DFT results

| Crystal | Case | Functional | Remark | Activation energy in the easiest direction minus the bulk's [eV] | Activation energy in the easiest direction minus the bulk's, plus the segregation energy [eV] |
|---|---|---|---|---|---|
| Hf diffusion along the coincidence interface of Cu(111) with N-terminated TiN(111) | matched at 4:3 surface cells, rotated by 30°, TiN strained by -2.4% and -2.4% | RPBE | the same calculation in r2SCAN missed its lab check; an idealized interface; may depend on the cell's width | 2.12 | -0.86 |